Simulation summary

Compound  Symmetry  System  Method  Remark  Result
bare InN(0001)-2×2 surface with In adatoms  -  neutral As atom on N's site, periodic surface cell, 1.30 nm²  r2SCAN+rVV10  includes a rearrangement of the surface  Bader charge of the As atom (in the fourth atomic layer) -1.06 e
bare InP(110)  -  neutral As atom on P's site, periodic surface cell, 1.47 nm²  r2SCAN+rVV10  -  Bader charge of the As atom (in the top atomic layer) -0.67 e; Bader charge of the As atom (in the second atomic layer) -0.85 e; Bader charge of the As atom (in the third atomic layer) -0.87 e; Bader charge of the As atom (in the fourth atomic layer) -0.86 e; Bader charge of the As atom (in the sixth atomic layer) -0.86 e
Ga3AlP4  P-43m  As on P's site, an ordered alloy  r²SCAN  -  Bader charge of the As atom (defect charge 0) -1.12 e